Simulation summary

We ran vdW-DF-cx on BaSrHf3Se8 (space group Cm) (remark: doubtful) and found that its conduction-band effective mass is 0.56 m_e. We ran SCAN+rVV10 on orthorhombic Cd2HgS2Se (space group Imm2) and found that its conduction-band effective mass is 0.07 m_e. When tetragonal CsKS (space group P4_2/mmc) is calculated with PBEsol+D3(BJ), the conduction-band effective mass is 0.36 m_e. We ran DFT-PBEsol on rhombohedral CdTiN2 (space group R-3m) and found that its conduction-band effective mass is 1.19 m_e.